compound	case	functional	conduction band minimum below the vacuum level [eV]
Sb2 Se3	free-standing 2D crystal	DFT (PBEsol)	4.93